rev-vdW-DF2 gives C2H5 adsorbed on Cu(111) a nearest surface Cu distance from adsorbate C of 2.10 angstrom, a longest C-H bond length in the adsorbate of 1.11 angstrom and a C–C bond length in the adsorbate of 1.53 angstrom.